DFT results

According to DFT (r2SCAN), InPtRhLa (space group P-3m1) has a platinum 5d occupation number per atom of 9.0, an occupied Pt 5d band center relative to the Fermi level of -3.08 eV, an indium 5s occupation number per atom of 1.2, an occupied In 5s band center relative to the Fermi level of -6.09 eV, an indium 5p occupation number per atom of 2.0 and an occupied In 5p band center relative to the Fermi level of -3.07 eV.
According to DFT (r2SCAN), YB2C2 (space group P4/mbm) has an yttrium 4d occupation number per atom of 1.8, an occupied Y 4d band center relative to the Fermi level of -4.63 eV, a boron 2p occupation number per atom of 2.3, a carbon 2p occupation number per atom of 3.4 and an occupied C 2p band center relative to the Fermi level of -5.59 eV.
According to DFT (r2SCAN), InCo₂Ti₂ (space group Immm) has an indium 5p occupation number per atom of 2.8 and an occupied In 5p band center relative to the Fermi level of -3.22 eV.
According to DFT (r2SCAN), CrNi4 (space group I4/m) has a chromium 3d occupation number per atom of 5.1, an occupied Cr 3d band center relative to the Fermi level of -2.35 eV, a nickel 3d occupation number per atom of 8.8 and an occupied Ni 3d band center relative to the Fermi level of -2.03 eV.
According to DFT (r2SCAN), Sr2Pd4Zn3Ga (space group P-4m2) has a gallium 4p occupation number per atom of 2.5 and an occupied Ga 4p band center relative to the Fermi level of -2.86 eV.
According to DFT (r2SCAN), V2CuGa (space group Pmmm) has a vanadium 3d occupation number per atom of 4.0, an occupied V 3d band center relative to the Fermi level of -1.56 eV, a copper 3d occupation number per atom of 9.6, an occupied Cu 3d band center relative to the Fermi level of -3.21 eV, a gallium 4s occupation number per atom of 1.1 and an occupied Ga 4s band center relative to the Fermi level of -7.22 eV.
According to DFT (r2SCAN), thortveitite-type V₂Cd₂O₇ has a cadmium 4d occupation number per atom of 9.9, a DOS-weighted average of E − E_VBM over occupied Cd 4d states of -6.07 eV, a vanadium 3d occupation number per atom of 2.9, a DOS-weighted average of E − E_VBM over occupied V 3d states of -3.16 eV, an oxygen 2p occupation number per atom of 4.9 and a DOS-weighted average of E − E_VBM over occupied O 2p states of -2.16 eV.
According to DFT (r2SCAN), Ag2ZnGeS4 (space group Pmn21) has a silver 4d occupation number per atom of 9.8, a DOS-weighted average of E − E_VBM over occupied Ag 4d states of -3.14 eV, a zinc 3d occupation number per atom of 10, a DOS-weighted average of E − E_VBM over occupied Zn 3d states of -6.84 eV, a germanium 4s occupation number per atom of 1.2 and a DOS-weighted average of E − E_VBM over occupied Ge 4s states of -10.74 eV.
According to r2SCAN+U, Fe₄MnBi₅O₁₅ (space group P1) has a bismuth 6s occupation number per atom of 1.8, a DOS-weighted average of E − E_VBM over occupied Bi 6s states of -8.82 eV, a bismuth 6p occupation number per atom of 1.3, a DOS-weighted average of E − E_VBM over occupied Bi 6p states of -4.06 eV, a manganese 3d occupation number per atom of 4.9 and a DOS-weighted average of E − E_VBM over occupied Mn 3d states of -3.55 eV.
According to DFT (r2SCAN), Sn₂AgPd₈ (space group Immm) has a tin 5p occupation number per atom of 2.5 and an occupied Sn 5p band center relative to the Fermi level of -3.98 eV.
At the r2SCAN+rVV10 level, BiIn₂Ba (space group Cmcm) shows a bismuth 6s occupation number per atom of 1.8, an occupied Bi 6s band center relative to the Fermi level of -10.85 eV, a bismuth 6p occupation number per atom of 3.8 and an occupied Bi 6p band center relative to the Fermi level of -2.39 eV.
At the DFT (r2SCAN) level, Cu5ZnGe (space group Cmmm) shows a germanium 4p occupation number per atom of 3.5 and an occupied Ge 4p band center relative to the Fermi level of -3.90 eV.
According to DFT (r2SCAN), RhFeCaC₂ (space group I-4m2) has an iron 3d occupation number per atom of 6.7, an occupied Fe 3d band center relative to the Fermi level of -2.44 eV, a rhodium 4d occupation number per atom of 7.7, an occupied Rh 4d band center relative to the Fermi level of -4.36 eV, a carbon 2p occupation number per atom of 3.4 and an occupied C 2p band center relative to the Fermi level of -4.57 eV.
According to DFT (r2SCAN), GaRh₄La₂Sb₃ (space group P-4m2) has a lanthanum 5d occupation number per atom of 2.1, an occupied La 5d band center relative to the Fermi level of -2.47 eV, a lanthanum 4f occupation number per atom of 0.2, an occupied La 4f band center relative to the Fermi level of -1.83 eV, a rhodium 4d occupation number per atom of 8.5 and an occupied Rh 4d band center relative to the Fermi level of -2.61 eV.
At the r2SCAN+U level, Mn2V3O8 (space group C2/m) shows a manganese 3d occupation number per atom of 5.1, a DOS-weighted average of E − E_VBM over occupied Mn 3d states of -2.76 eV, a vanadium 3d occupation number per atom of 2.9, a DOS-weighted average of E − E_VBM over occupied V 3d states of -3.69 eV, an oxygen 2p occupation number per atom of 5.0 and a DOS-weighted average of E − E_VBM over occupied O 2p states of -4.13 eV.
At the r2SCAN+U level, AlCoMg₃₀O₃₂ (space group P4/mmm) shows a cobalt 3d occupation number per atom of 7.9, a DOS-weighted average of E − E_VBM over occupied Co 3d states of -0.74 eV, an aluminum 3p occupation number per atom of 0.7, a DOS-weighted average of E − E_VBM over occupied Al 3p states of -7.20 eV, an oxygen 2p occupation number per atom of 5.5 and a DOS-weighted average of E − E_VBM over occupied O 2p states of -5.34 eV.
According to r2SCAN+rVV10, C₅H₈O₃S₂ (space group P2₁/c) has a sulfur 3p occupation number per atom of 4.0 and a DOS-weighted average of E − E_VBM over occupied S 3p states of -2.04 eV.
According to DFT (r2SCAN), GdC2 (space group I4/mmm) has a gadolinium 5d occupation number per atom of 1.8, an occupied Gd 5d band center relative to the Fermi level of -4.24 eV, a gadolinium 4f occupation number per atom of 7.1, an occupied Gd 4f band center relative to the Fermi level of -5.33 eV, a carbon 2p occupation number per atom of 3.0 and an occupied C 2p band center relative to the Fermi level of -4.92 eV.
According to r2SCAN+rVV10, FrAs₄O₆I (space group P6/mmm) has an arsenic 4s occupation number per atom of 1.4, a DOS-weighted average of E − E_VBM over occupied As 4s states of -7.92 eV, an arsenic 4p occupation number per atom of 1.8, a DOS-weighted average of E − E_VBM over occupied As 4p states of -4.89 eV, an oxygen 2p occupation number per atom of 4.8 and a DOS-weighted average of E − E_VBM over occupied O 2p states of -4.28 eV.
At the r2SCAN+rVV10 level, SnAuTlTe₂ (space group P2/c) shows a thallium 6s occupation number per atom of 1.9, an occupied Tl 6s band center relative to the Fermi level of -5.29 eV, a thallium 6p occupation number per atom of 1.2, a gold 5d occupation number per atom of 9.6, an occupied Au 5d band center relative to the Fermi level of -4.82 eV and a tin 5s occupation number per atom of 1.8.
According to DFT (r2SCAN), AgMg₄Y (space group P-62m) has an yttrium 4d occupation number per atom of 2.7, an occupied Y 4d band center relative to the Fermi level of -1.24 eV, a silver 4d occupation number per atom of 9.8 and an occupied Ag 4d band center relative to the Fermi level of -5.42 eV.
At the DFT (r2SCAN) level, Ga₃RuZr₃Ge₂ (space group P-62m) shows a zirconium 4d occupation number per atom of 3.1, an occupied Zr 4d band center relative to the Fermi level of -2.68 eV, a ruthenium 4d occupation number per atom of 7.4, an occupied Ru 4d band center relative to the Fermi level of -2.75 eV, a gallium 4s occupation number per atom of 1.0 and an occupied Ga 4s band center relative to the Fermi level of -7.67 eV.
According to DFT (r2SCAN), AgCo₆La₁₂ (space group Im-3) has a silver 4d occupation number per atom of 9.8 and an occupied Ag 4d band center relative to the Fermi level of -4.54 eV.
At the DFT (r2SCAN) level, HfKCsO₃ (space group Cmcm) shows a cesium 5p occupation number per atom of 5.9, a DOS-weighted average of E − E_VBM over occupied Cs 5p states of -7.46 eV, a potassium 3p occupation number per atom of 6.0, a DOS-weighted average of E − E_VBM over occupied K 3p states of -11.75 eV, a hafnium 5d occupation number per atom of 1.9 and a DOS-weighted average of E − E_VBM over occupied Hf 5d states of -2.11 eV.